Formula & Symmetry & Functional & Lowest Γ-point phonon frequency excluding acoustic modes (imaginary reported as negative) [cm^-1] \\
\hline
Hg$_4$SnSe$_3$Te$_2$ & R3m & GGA-PBEsol & 21.12 \\